We ran r2SCAN on Pb<sub>4</sub>CdS<sub>5</sub> (Immm) and found that its volume per atom is 25.4 Å³ per atom.

When SrAuAl<sub>6</sub> (P4/mmm) is calculated with r²SCAN-L, the volume per atom is 20.3 Å³ per atom.

We ran r²SCAN+rVV10 on Ti<sub>2</sub>ZrMoTe<sub>8</sub> (P2/m) (remark: not the ground state) and found that its volume per atom is 28.0 Å³ per atom.

We ran PBEsol on IrCs2Cl4Br2 (I4/mmm, no. 139) and found that its volume per atom is 30.1 Å³ per atom.

We ran r2SCAN on Na<sub>3</sub>Bi<sub>3</sub>ZrS<sub>8</sub> (R-3m) and found that its volume per atom is 24.7 Å³ per atom.

We ran rVV10 on W<sub>2</sub>Te<sub>3</sub>Se<sub>3</sub> (P-1) and found that its volume per atom is 24.6 Å³ per atom.

When TiSb<sub>2</sub>P<sub>2</sub> (Amm2) is calculated with SevenNet-0 (machine-learned potential) (remark: doubtful: it relaxed to a cell whose proportions differ from the given one's by over 8%), the volume per atom is 21.0 Å³ per atom.

We ran PBEsol on Rb<sub>3</sub>NbSe<sub>2</sub>Te<sub>2</sub> (Fmm2) and found that its volume per atom is 38.6 Å³ per atom.